compound, symmetry, functional, result, experiment
NaCl-type barium monoselenide, -, PBE+D3(BJ), ΔHf -2.07 eV atom⁻¹, formation enthalpy = -89 kcal/mol (298.15 K)
Na2In intermetallic, I4/mcm, DFT (PBEsol), volume per atom 31.1 A^3/atom, -